Calculated properties

[PBEsol ΔSCF on r²SCAN+rVV10 geometries] (0001)-oriented crystalline SiO₂ (α-quartz) with 9.7 geminal surface hydroxyls per nm², Si atom (in C3H9Si; bonded to 3 C, and to O of the surface) of the adsorbed product of the step O-H* + SiMe3(NMe2) → O-SiMe3* + HNMe2, surface concentration Γ = 0.70 nm⁻² (remark: its lab check passed, but had no case like this; the product may have lower forms): core-level Si 2p3/2 binding energy (from the vacuum level of the adsorbate-free surface, calibrated to one measured line) = 106.50 eV, core-level Si 2p3/2 binding-energy shift (relative to the substrate's own line) = -1.94 eV
[PBEsol ΔSCF on r²SCAN+rVV10 geometries] clean NiSi(010) (Pnma setting, b the shortest axis), surface Si atom (bonded to 4 Ni and Si, and to C of the adsorbate; 0.1 Å above the adsorbate-free surface's top heavy atom) beside reacted EtCOOH (split into C3H5O (on Ni and Si) and OH (on Si)), surface concentration Γ = 0.89 nm⁻² (remark: its lab check passed, but had no case like this; the thin slab distorts; the surface is metastable, as it has a lower form; other products may be lower): core-level Si 2p3/2 binding energy (from the Fermi level, calibrated to one measured line) = 99.22 eV, core-level Si 2p3/2 binding-energy shift (relative to the substrate's own line) = -0.54 eV
[HSE06 ΔSCF on r²SCAN+rVV10 geometries] Si(100)-(2×1), with one NH2 and one H on each dimer, and every NH2 on the same side of the row, surface Si atom (bonded to 3 Si, and to Cl of the adsorbate; 1.8 Å below the adsorbate-free surface's top heavy atom) beside reacted Cl2 (split into Cl (on Si) and Cl (with no bond to the surface)), coverage 0.85 per nm² (remark: other products may be lower): core-level Si 2p3/2 binding energy (from the vacuum level of the adsorbate-free surface, calibrated to one measured line) = 104.23 eV, core-level Si 2p3/2 binding-energy shift (relative to the substrate's own line) = 0.87 eV
[PBEsol ΔSCF on r²SCAN+rVV10 geometries] CoSi₂(111) (bare, Si-Co-Si termination), surface Si atom (bonded to 3 Co and 2 Si, and to C of the adsorbate; 0.1 Å below the adsorbate-free surface's top heavy atom; one of 2 alike) beside intact adsorbed C2H4, surface concentration Γ = 0.91 nm⁻² (remark: its lab check passed, but had no case like this): core-level Si 2p3/2 binding energy (from the Fermi level, calibrated to one measured line) = 99.31 eV, core-level Si 2p3/2 binding-energy shift (relative to the substrate's own line) = -0.26 eV
[r²SCAN ΔSCF on r²SCAN+rVV10 geometries] bare Ru(0001), Si atom (in Cl2Si; bonded to 2 Cl, and to 3 Ru of the surface) of reacted Si2Cl6 (split into ClSi (on Ru), 3 × Cl (on Ru) and Cl2Si (on Ru)), coverage 0.99 per nm² (remark: its lab check passed, but had no case like this; other products may be lower): core-level Si 2p3/2 binding energy (from the Fermi level, calibrated to one measured line) = 100.60 eV
[r²SCAN ΔSCF on r²SCAN+rVV10 geometries] bare (0001) β-Si₃N₄, surface Si atom (bonded to 3 N, and to Cl of the adsorbate; 0.2 Å below the adsorbate-free surface's top heavy atom) beside reacted HCl (split into Cl (on Si) and H (on N)), surface concentration Γ = 0.67 nm⁻² (remark: its lab check passed, but had no case like this; the surface is metastable, as it has a lower form; other products may be lower): core-level Si 2p3/2 binding energy (from the vacuum level of the adsorbate-free surface, calibrated to one measured line) = 107.69 eV, core-level Si 2p3/2 binding-energy shift (relative to the substrate's own line) = 0.88 eV, initial-state part of the Si 2p3/2 shift (relative to the substrate's own line) = 0.74 eV, final-state (screening) part of the Si 2p3/2 shift (relative to the substrate's own line) = 0.14 eV